Calculated properties

BaYAlS₄ (P2₁/m) | r2SCAN+rVV10 (remark: elastically unstable) | elastic stiffness C44 19.6 GPa | elastic stiffness C55 32.3 GPa | elastic stiffness C66 -21.4 GPa | elastic stiffness C15 -20.1 GPa | elastic stiffness C25 -0.3 GPa | elastic stiffness C35 2.1 GPa
MnInBr₃ (Pnma) | r2SCAN+U+rVV10 | elastic stiffness C44 12.2 GPa | elastic stiffness C55 11.9 GPa | elastic stiffness C66 18.1 GPa
Er₃Si₃O₁₀F (P2₁/c) | r2SCAN | elastic stiffness C11 225 GPa | elastic stiffness C12 89.4 GPa | elastic stiffness C13 124 GPa | elastic stiffness C22 221 GPa | elastic stiffness C23 80.8 GPa | elastic stiffness C33 224 GPa
NaNi₄(CO₃)₃(OH)₃·3H₂O (P6₃) | r2SCAN+U+rVV10 | elastic stiffness C11 114 GPa | elastic stiffness C12 50.1 GPa | elastic stiffness C13 45.3 GPa | elastic stiffness C33 125 GPa | elastic stiffness C44 45.9 GPa
Tl₃OBr (P6₃/mmc) | r2SCAN+rVV10 | elastic stiffness C11 51.1 GPa | elastic stiffness C12 22.9 GPa | elastic stiffness C13 13.7 GPa | elastic stiffness C33 59.8 GPa | elastic stiffness C44 8.4 GPa
AgBiW₂O₈ (I4̄) | r2SCAN | elastic stiffness C16 14.7 GPa
Zr₂GaC (R3̄m) | r2SCAN | elastic stiffness C11 285 GPa | elastic stiffness C12 68.3 GPa | elastic stiffness C13 73.4 GPa | elastic stiffness C33 214 GPa | elastic stiffness C44 82.1 GPa | elastic stiffness C14 37.5 GPa
RuPtP (Pnma) | r2SCAN | elastic stiffness C11 366 GPa | elastic stiffness C12 257 GPa | elastic stiffness C13 97.1 GPa | elastic stiffness C22 336 GPa | elastic stiffness C23 173 GPa | elastic stiffness C33 397 GPa